DFT results

a Si vacancy near the interface of SiO2 on the polar faces of 4H-SiC, 5.8 Å into the 4H-SiC from interface 1, the Si face, (0001), of 4H-SiC against SiO2, at a site bonded to 4 C
functional: HSE06
remark: one site in one model; the defect moves or rebonds away from this site; this method missed its lab check
transition level above valence band of 4H-SiC (+2/+1): 1.35 eV
transition level below conduction band of 4H-SiC (+2/+1): 1.79 eV
transition level above valence band of amorphous SiO2 (+2/+1): 3.44 eV
transition level below conduction band of amorphous SiO2 (+2/+1): 4.04 eV
transition level above valence band of 4H-SiC (+1/0): 1.97 eV
transition level below conduction band of 4H-SiC (+1/0): 1.16 eV